DFT results

When the recoil ejection of MoCl from the surface of initially bare Mo(100), then modified (added Cl: 1.3 per nm²) (kick along the outward normal to the group MoCl as a whole with ligands that it shared with its neighbours, which has 9 Mo-Mo and 1 Cl-Mo bonds to the surface and whose Mo lies 2.11 Å below the highest atom, 0.79 nm² cell at 0 K, one trajectory after a recoil of 8.232 eV) is calculated with r²SCAN molecular dynamics, the outward normal displacement Δz of MoCl at 171.19 fs is 3.51 angstrom, the outward normal displacement Δz of MoCl at 220.31 fs is 4.00 angstrom and the outward normal displacement Δz of MoCl at 287.29 fs is 4.52 angstrom.